{"compound": "GeC2N2S2", "space_group": "P-1", "method": "rVV10", "lowest optical phonon at the zone centre (negative if imaginary) [cm⁻¹]": 45.88}
{"compound": "Cs2NaRhF6", "space_group": "#225", "system": "+4.5% (001) biaxial strain, out-of-plane dimension fixed", "method": "r²SCAN50", "calculated smallest direct gap [eV]": 8.794}
{"compound": "SnSiS2Se2", "space_group": "C2", "method": "DFT (r2SCAN)", "bulk modulus [GPa]": 20}
{"compound": "AgN2Te", "space_group": "P-1", "method": "DSH+SOC", "calculated band gap [eV]": 1.01}
{"compound": "Ti4C3", "space_group": "#12", "method": "DFT (r2SCAN)", "density of states within about 0.2 eV of the Fermi level [states/eV per atom]": 0.388}
{"compound": "TaFeAuAl", "space_group": "#216", "method": "DFT (r2SCAN)", "remark": "not the ground state", "volume [Å³ per atom]": 15.5}
{"compound": "RhCu3Al4", "space_group": "#123", "method": "DFT (r2SCAN)", "density of states within about 0.2 eV of the Fermi level [states/eV per atom]": 0.310}
{"compound": "Ta2GaC", "space_group": "R3m", "method": "TM", "formation energy [eV per atom]": -0.62}
{"compound": "Zn4Se3Te", "space_group": "#25", "system": "shear strain of +3.6% between the [100] and [001] directions", "method": "r²SCAN+rVV10", "mean distance to the nearest neighbour [Å]": 2.527, "shortest distance from Te to its first shell of neighbours [Å]": 2.658, "longest distance from Te to its first shell of neighbours [Å]": 2.680}
{"compound": "Al5P3Sb2", "space_group": "R3m", "system": "-4.5% biaxial strain in the (10-10) plane, other dimensions held", "method": "DFT (r2SCAN)", "remark": "without LO-TO splitting", "highest zone-center phonon [cm⁻¹]": 489}
{"compound": "Mg3GeN", "space_group": "Pm-3m", "method": "DFT (PBEsol)", "Poisson's ratio (Hill average)": 0.279, "longitudinal speed of sound in a polycrystal [km/s]": 6.403, "transverse speed of sound in a polycrystal [km/s]": 3.547, "elastic Debye temperature [K]": 474.8}
{"compound": "In2Ga2Se3Te", "space_group": "#160", "method": "SevenNet-l3i5+D3(BJ) (machine-learned potential)", "shear modulus (Hill average) [GPa]": 11.23, "Young's modulus (Hill average) [GPa]": 29.52, "elastic constant C11 [GPa]": 61.58, "elastic constant C12 [GPa]": 30.13, "elastic constant C13 [GPa]": 12.16, "elastic constant C33 [GPa]": 30.37}
{"compound": "Nb2TiSiC4", "space_group": "P3m1", "system": "+2.4% uniaxial strain along [11-20], other dimensions held", "method": "r²SCAN+SOC", "density of states within about 0.2 eV of the Fermi level [states/eV per atom]": 0.425, "energy relative to the unstrained cell [meV/atom]": 6.631, "uniaxial stress, positive in tension [GPa]": 6.554}
{"compound": "WRuCu2", "space_group": "#63", "method": "PET-MAD-S 1.6 (machine-learned potential)", "volume [Å³ per atom]": 13.2}
{"compound": "Cd2Al2O5", "space_group": "#160", "method": "DFT (r2SCAN)", "density [g/cm³]": 5.668, "mean distance to the nearest neighbour [Å]": 1.976, "lattice constant a [Å]": 3.162, "lattice constant c [Å]": 36.41, "mean distance from the Al site to its first shell of neighbours [Å]": 1.951}
{"compound": "Cs2SrCaBr6", "space_group": "#225", "method": "r²SCAN+rVV10", "volume [Å³ per atom]": 38.6}
{"compound": "LiCdAs", "space_group": "R-3m", "method": "LAK", "calculated band gap [eV]": 0.70}
{"compound": "Li2RuCl6", "space_group": "#148", "method": "rVV10", "lowest optical phonon at the zone centre (negative if imaginary) [cm⁻¹]": 89.39}
{"compound": "V5Mo3", "space_group": "#25", "method": "DFT (PBEsol)", "elastic Debye temperature [K]": 396.3}
{"compound": "Al2PAs", "space_group": "#156", "system": "+1.5% uniaxial deformation along [0001]", "method": "DFT (PBEsol)", "volume [Å³ per atom]": 21.8}
{"compound": "LaRhIn2", "space_group": "#63", "method": "rev-vdW-DF2", "density of states within about 0.2 eV of the Fermi level [states/eV per atom]": 0.556}
{"compound": "WVGe2Si2", "space_group": "#38", "method": "DFT (PBEsol)", "volume [Å³ per atom]": 13.8}
{"compound": "Ta2Mo2C3", "space_group": "#160", "method": "r²SCAN+rVV10", "volume [Å³ per atom]": 11.7}
{"compound": "HfTiN", "space_group": "#129", "method": "WC", "formation energy [eV per atom]": -1.51}